Computed values

lead zirconate titanate 50/50 (Pb2ZrTiO6) (space group P2_1/c, No. 14) | PBEsol | hole effective mass (harmonic mean over directions): 0.584 m_e
cadmium aluminum sulfide (CdAl2S4) (space group I-4, No. 82), external pressure of 4 GPa | r2SCAN (remark: doubtful) | hole effective mass (harmonic mean over directions): 0.575 m_e
GaAlN2 (space group P3m1) | LDA | hole effective mass (harmonic mean over directions): 0.655 m_e
B2NP (space group P-6m2), at 3 GPa | GFN1-xTB (tight binding) (remark: doubtful) | hole effective mass (harmonic mean over directions): 0.206 m_e
SnSi2O6 (space group C222, No. 21) | GLLB-SC | hole effective mass (harmonic mean over directions): 2.229 m_e
CdZnTe2 (space group R3m, No. 160), -1% axial strain in the [11-20] direction | GLLB-SC | hole effective mass (harmonic mean over directions): 0.194 m_e
Ga3AlP3As (space group R3m, No. 160) | mBJ | hole effective mass (harmonic mean over directions): 0.324 m_e
Cu2ZnTiS4 (space group I-42m, No. 121) | PBEsol (remark: doubtful) | hole effective mass (harmonic mean over directions): 2.765 m_e
WMoTe4 (space group P-6m2, No. 187), +1% isotropic strain within the (0001) plane | SCAN (remark: doubtful) | hole effective mass (harmonic mean over directions): 0.495 m_e
β-disodium disulfide (space group P6_3/mmc, No. 194), +2% isotropic strain within the (0001) plane | PBEsol (remark: doubtful) | hole effective mass (harmonic mean over directions): 0.929 m_e
Ga3AlO6 (space group Cm, No. 8), (100)-plane biaxial strain: +1%, cell clamped out of plane | GLLB-SC (remark: doubtful) | hole effective mass (harmonic mean over directions): 4.653 m_e
Ga7PAs6 (space group R3m, No. 160), -3.6% isotropic strain within the (0001) plane | PBE | hole effective mass (harmonic mean over directions): 0.094 m_e | strain energy per atom: 31.33 meV per atom | half-trace of the in-plane stress tensor (compression negative): -6.233 GPa
Mg4Zn3O7 (space group Cm, No. 8), -3% axial strain in the [001] direction | LDA | hole effective mass (harmonic mean over directions): 1.320 m_e
Ge2CO6 (space group C222, No. 21) | PBE (remark: doubtful) | hole effective mass (harmonic mean over directions): 3.323 m_e
GaAlSb2 (space group Cm, No. 8), under +6.75% shear between [100] and [010] | rSCAN | hole effective mass (harmonic mean over directions): 0.109 m_e
Rb4MoS4 (space group P-43m, No. 215) | PBEsol (remark: doubtful: the gap is so narrow that the bands may be inverted) | hole effective mass (harmonic mean over directions): 1.950 m_e
Hf3SnO8 (space group Amm2, No. 38) | PBEsol (remark: doubtful) | hole effective mass (harmonic mean over directions): 1.462 m_e
Bi2ScAlO6 (space group P4/mmm, No. 123) | PBE | hole effective mass (harmonic mean over directions): 1.453 m_e
Sc2InGaO6 (space group R3, No. 146), (0001)-plane biaxial strain: +1.5%, cell clamped out of plane | PW91 (remark: doubtful) | hole effective mass (harmonic mean over directions): 2.747 m_e
monoclinic ZrO2 (space group P21/c), +2.25% biaxial strain in the (001) plane, other dimensions held | PBE (remark: doubtful) | hole effective mass (harmonic mean over directions): 2.520 m_e
Hg6Si2O7 (space group C2/m, No. 12), +1.6% axial strain in the [100] direction | LDA | hole effective mass (harmonic mean over directions): 0.721 m_e
cotunnite (lead dichloride), +3.6% isotropic strain within the (010) plane | WC (remark: doubtful) | hole effective mass (harmonic mean over directions): 2.120 m_e
Li2BiNbO6 (space group R-3, No. 148) | PBE (remark: doubtful) | hole effective mass (harmonic mean over directions): 2.245 m_e
SrPbAsI (space group R3m, No. 160) | GLLB-SC | hole effective mass (harmonic mean over directions): 0.739 m_e
TiGeSiO6 (space group P2, No. 3), -2% axial strain in the [010] direction | PBEsol (remark: doubtful) | hole effective mass (harmonic mean over directions): 2.832 m_e
Ge3SiO8 (space group P2, No. 3), -0.5% isotropic strain within the (001) plane | r2SCAN (remark: doubtful) | hole effective mass (harmonic mean over directions): 1.030 m_e
cubic perovskite strontium titanium oxide | GLLB-SC (remark: doubtful) | hole effective mass (harmonic mean over directions): 1.983 m_e
wolframite-type ScTaO4 (space group P2/c) | PBE (remark: doubtful) | hole effective mass (harmonic mean over directions): 3.211 m_e
cesium metaniobate (CsNbO3) (space group Amm2, No. 38) | PBEsol | hole effective mass (harmonic mean over directions): 2.281 m_e
AlSc6InN8 (space group C2/m, No. 12) | PBEsol | hole effective mass (harmonic mean over directions): 0.350 m_e
Zn4Te2SSe (space group Amm2, No. 38), external pressure of 2 GPa | PBEsol | hole effective mass (harmonic mean over directions): 0.213 m_e
Ga4Al2P5As (space group Pmm2) | PBEsol | hole effective mass (harmonic mean over directions): 0.233 m_e